gaseous RuF(CO)3, name: tricarbonylfluororuthenium; ωB97M-V//ωB97X-D3(BJ) (remark: not checked against measurements; unsure, as CCSD(T) disagrees); EA_ad: 2.41 eV